Computed values

formula; case; method; lowest Wiberg bond order from Cd to the ligand's carboxyl O; highest Wiberg bond order from Cd to the ligand's carboxyl O; Wiberg bond order from Cd to the ligand's alcohol OH; Wiberg bond order from Cd to hydroxide; Wiberg bond order from Cd to water
aqueous [Cd(C6H5O7)(OH)(H2O)]²⁻; "roughly trigonal bipyramidal, singlet, ligand bound by 1 alcohol OH and 2 carboxyl O, protonated at coordinated alcohol O; ligand, in any protonation state: citrate"; ωB97M-V/SMD//B3LYP-D4 with no outer waters; 0.09; 0.12; 0.09; 0.30; 0.06